Calculated properties

Formula, Space group, Case, Theory, Result
Te2Br2Cl2, P1, (01-2) surface, r2SCAN+rVV10, surface energy σ 0.16 J m-2
trigonal Hf2CoCuSn2, P3m1, -, r2SCAN, B_0 127 GPa